At the DFT-r2SCAN level, Ni2GaO4 (space group Fd-3m) shows a density ρ of 6.05 g cm⁻³, an E_hull (compound itself excluded from the hull) of 14 meV per atom, a cohesive energy (E_coh) of 4.81 eV per atom and a density of states at the Fermi level of 0.45 per eV per atom.
At the DFT-r2SCAN level, the (001) surface of CuCrSnS4 (space group P4122) shows an ionization potential of 5.52 eV.
According to DFT-HSE06, NaCl (sodium chloride) has a magnetic moment per atom of 0.00 μB per atom.
At the DFT-r2SCAN level, BaGdMo2N5 (space group P4/mmm) shows a density ρ of 7.66 g cm⁻³, an E_hull (compound itself excluded from the hull) of 40 meV per atom, a cohesive energy (E_coh) of 5.55 eV per atom and a density of states at the Fermi level of 0.33 per eV per atom.